Simulation summary

Formula & Symmetry & Case & Functional & Calculated band gap [eV] \\
\hline
SOI2 & P21/m & - & HSE06+D3(BJ) & 1.80 \\
intermetallic AgAu2Al3In & Amm2 & keeping the AgCu2Al3In lattice & DFT (LDA) & 0.00 \\
Ge2S3H2 & R-3 & biaxial ε∥ = +0.75%, (0001) plane & MN12-SX & 3.22 \\
intermetallic Rh4Zn3Bi & I4/mmm & - & LDA (VWN) & 0.00 \\
Mn2N & P42/mnm & - & hybrid DFT (HSE06) & 0.00 \\
VAlO3 & P63/mmc & spins up-up-down-down & DFT (LDA) & 0.00 \\
lanthanum ruthenium manganese silicide (LaRuMnSi2) & C2 & - & hybrid DFT (HSE06) & 0.00 \\
NaBrF & I4/mmm & - & WC & 0.73 \\
HfZr2Pt2NiAl3 & Ima2 & - & DFT (r2SCAN) & 0.00 \\
Ba2UMnS6 & Fm-3m & +1% uniaxial strain along [110] & HISS & 1.18 \\
hafnium zirconium iridium boride (HfZrIr6B) & F-43m & - & hybrid DFT (HSE06) & 0.00 \\
Sc3As2Se & P63/mmc & - & revTPSS & 0.00 \\